{"formula": "AgIn₄AlSe₈", "sg": "P4̄2m, #111", "xc": "r²SCAN+rVV10", "isochoric specific heat capacity (298 K) [kJ/(kg K)]": 0.270}
{"formula": "Lu₂Mo₃O₁₂", "sg": "C2/c, #15", "xc": "r²SCAN", "isochoric specific heat capacity (298 K) [kJ/(kg K)]": 0.377}
{"formula": "K₃B₆O₁₀Br", "sg": "R3m, #160", "xc": "r²SCAN", "isochoric specific heat capacity (298 K) [kJ/(kg K)]": 0.686}
{"formula": "CdSiAsP", "sg": "Cc, #9", "xc": "r²SCAN", "isochoric specific heat capacity (298 K) [kJ/(kg K)]": 0.357}
{"formula": "tetragonal HfO₂", "xc": "r²SCAN", "isochoric specific heat capacity (298 K) [kJ/(kg K)]": 0.269}
{"formula": "Zr(PO₄)F", "sg": "C2/c, #15", "xc": "r²SCAN", "isochoric specific heat capacity (298 K) [kJ/(kg K)]": 0.581}
{"formula": "K₂AlF₅·H₂O", "sg": "Cmcm, #63", "xc": "r²SCAN", "isochoric specific heat capacity (298 K) [kJ/(kg K)]": 0.927}
{"formula": "MnGa₂Se₂S₂", "sg": "P1, #1", "xc": "r²SCAN", "isochoric specific heat capacity (298 K) [kJ/(kg K)]": 0.385}
{"formula": "Y₃ScS₆", "sg": "P2₁/m, #11", "xc": "r²SCAN", "isochoric specific heat capacity (298 K) [kJ/(kg K)]": 0.452}
{"formula": "Cu₂ScAlO₄", "sg": "P3̄m1, #164", "xc": "r²SCAN", "isochoric specific heat capacity (298 K) [kJ/(kg K)]": 0.571}
{"formula": "FeBr₂·4H₂O", "sg": "P2₁/c, #14", "xc": "r²SCAN+U+rVV10", "isochoric specific heat capacity (298 K) [kJ/(kg K)]": 0.771}
{"formula": "NaBeSb", "sg": "P6₃/mmc, #194", "xc": "r²SCAN", "isochoric specific heat capacity (298 K) [kJ/(kg K)]": 0.428}